Simulation summary

Formula	System	Method	Mean Ge-Cl bond length [Å]	Mean Ge-N bond length [Å]	Shortest intermolecular Ge-Cl contact [Å]	Shortest intermolecular Cl-H contact [Å]	Shortest intermolecular Ge-Ge contact [Å]
solid C6H16Cl2GeN2 (SMILES CN(C)CC[N+](C)(C)[Ge-]([Cl])[Cl])	molecular crystal, space group P21/c, 4 formula units per primitive cell	rev-vdW-DF2	2.448	2.231	3.31	2.65	4.26